| formula | system | method | remark | stacking fault energy [mJ/m²] |
|---|---|---|---|---|
| intrinsic SF on (111) in random-alloy ZB GaAs0.5Sb0.5 | no segregation | r²SCAN | this method missed its lab check | 47.1 |